Calculated properties

PBE0@PBE run on orthorhombic ordered Hf0.75Zr0.25O2 [#38] finished: calculated widest gap in the density of states around EF = 7.123 eV, calculated gap between the highest occupied and lowest unoccupied levels = 7.123 eV
HSE06 run on trigonal ordered Si0.5Ge0.5 [#156] finished: calculated widest gap in the density of states around EF = 1.045 eV, calculated gap between the highest occupied and lowest unoccupied levels = 1.045 eV [measured: Si0.5Ge0.5 (alloy, amorphous): optical gap 1.43 eV (film, hydrogenated a-Si,Ge:H, about 50 at.% Ge, magnetron sputtered, Tauc plot)]
HSE06@PBE run on monoclinic SiO2 (silica) [#15], point defect N_O (site 3 of 3), dopant: N, 12.5% finished: calculated widest gap in the density of states around EF = 3.662 eV, calculated gap between the highest occupied and lowest unoccupied levels = 2.454 eV, net magnetic moment of the simulation cell (spin only) = 1 μB, largest on-site spin moment = 0.280 μB [measured: undoped SiO2 (phase not stated): band gap 9.0 eV (300 K)]
PBEsol run on fergusonite YNbO4 [C2/c] finished: calculated widest gap in the density of states around EF = 3.566 eV, calculated gap between the highest occupied and lowest unoccupied levels = 3.566 eV [measured: optical gap 4.4 eV (luminescence excitation spectrum)]